Simulation summary

Q: What does r2SCAN with spin–orbit coupling give for monoclinic ordered BaTe0.5Se2.5 (Cm) (remark: The undoped crystal's own electrons and holes change the coefficient by 10 μV/K or more up to 10¹⁸ per cm³ at 600 K and up to 10¹⁹ at 900 K, and the second set's often at heavier doping and lower temperature too. Those values, of which some even have their sign reversed, hang on the gap, and on giving electrons and holes the same relaxation time. r2SCAN usually makes a gap too narrow. HSE06 gives these bands a gap of 0.99 eV)?
A: The undoped Seebeck coefficient along the third-best conducting direction at 300 K is -274 uV/K.

Task: estimate the DFT-r2SCAN result for AgHgRhF6 (P-31c).
Answer: electric field gradient Vzz at Hg 17.2 ×10²¹ V/m², ηQ(Hg) 0.00, Hg quadrupolar coupling magnitude 161 MHz and highest NQR transition frequency for Hg 80.4 MHz

Task: estimate the DFT-r2SCAN result for monoclinic ScYSi2O7 (C2).
Answer: root-mean-square displacement of Y along one axis at 298 K 0.070 Å, root-mean-square displacement of Sc along one axis at 298 K 0.064 Å, root-mean-square displacement of Si along one axis at 298 K 0.061 Å and root-mean-square displacement of O along one axis at 298 K 0.084 Å

Q: What does DFT-r2SCAN give for monoclinic MnIBr4 (C2/c)?
A: The Curie point is 143 K, the mean-field transition temperature TMF is 180 K, the asymptotic Curie temperature is 180 K, the magnon bandwidth is 36 meV, the magnon stiffness is 194 meV Å² and the exchange constant A is 1.6 pJ/m.

Task: estimate the r2SCAN with HSE06 band edges result for a F-on-O substitution (F_O) in double perovskite TiMgLa2O6 (Wyckoff 4e, fractional coordinates (0.33, 0.22, 0.04), defect formation energy minimized over allowed chemical potentials) (remark: further charges may be stable).
Answer: formation energy at the VBM for charge state 0 0.63 eV

Task: estimate the DFT-r2SCAN result for tetragonal ordered Hf0.25Ti0.75Mn (P4/mmm).
Answer: asymptotic Curie temperature 168 K, magnon stiffness 1220 meV Å² and exchange constant A 26 pJ/m

Q: What does r2SCAN with spin–orbit coupling give for CB electrons in monoclinic YSe2 (P2_1/c) (remark: The undoped crystal's own electrons and holes change the coefficient by 10 μV/K or more up to 10¹⁸ per cm³ at 300 K, up to 10¹⁹ at 600 K and up to 10²⁰ at 900 K, and the second set's often at heavier doping and lower temperature too. Those values, of which some even have their sign reversed, hang on the gap, and on giving electrons and holes the same relaxation time. r2SCAN usually makes a gap too narrow. HSE06 gives these bands a gap of 0.54 eV)?
A: The 300 K Seebeck coefficient when doped to 1e+20 carriers per cubic centimeter is -57 uV/K.

Q: What does DFT-r2SCAN give for orthorhombic Al5GaV6 (Immm)?
A: The E above hull is 35 meV per atom.

Q: What does r2SCAN with HSE06 band edges give for a Ti vacancy defect (Vac_Ti) in rhombohedral Ti3Y4GeO14 (R-3m) (in the growth regime where the defect forms most readily)?
A: The formation energy at the VBM for charge state +4 is 1.04 eV.

Q: What does r2SCAN with spin–orbit coupling give for L10 PdMn (P4/mmm)?
A: The orbital moment per Mn atom (M ∥ c) is 0.011 Bohr magnetons and the mL(Mn) with spins along the a direction is 0.009 Bohr magnetons.

Q: What does DFT-r2SCAN give for tetragonal In2CuAsS2 (I-4m2)?
A: The root-mean-square displacement of Cu along one axis at 298 K is 0.143 Å, the root-mean-square displacement of In along one axis at 298 K is 0.115 Å, the root-mean-square displacement of As along one axis at 298 K is 0.112 Å and the root-mean-square displacement of S along one axis at 298 K is 0.106 Å.

Task: estimate the r2SCAN with spin–orbit coupling result for monoclinic CuIrNi4 (C2/m).
Answer: orbital magnetic moment of iridium with spins along the b axis 0.113 Bohr magnetons, orbital magnetic moment of copper with spins along the b axis -0.004 Bohr magnetons, Ir orbital moment for magnetization along [4 0 −1] 0.103 Bohr magnetons and Cu orbital moment for magnetization along [4 0 −1] 0.003 Bohr magnetons

Q: What does r2SCAN with spin–orbit coupling give for monoclinic TiMn2S4 (C2/m)?
A: The magnetocrystalline anisotropy energy is 0.042 meV per magnetic atom.

Task: estimate the r2SCAN with spin–orbit coupling result for trigonal MnCd2Br6 (P-31m).
Answer: mL(Mn) with the spin axis along [0 0.23 1] 0.012 Bohr magnetons and mL(Mn) with the spin axis along [0 1 −0.28] 0.012 Bohr magnetons

Task: estimate the DFT-r2SCAN result for rhombohedral IrLa2Ba (R-3m).
Answer: electric field gradient Vzz at Ir -4.80 ×10²¹ V/m², ηQ(Ir) 0.00, Ir quadrupolar coupling magnitude 94.7 MHz and highest NQR transition frequency for Ir 47.3 MHz

Q: What does r2SCAN+U give for triclinic SrFeC2O6 (P-1)?
A: The hole effective mass at 25° from the normal to the ac plane is 44 m_e.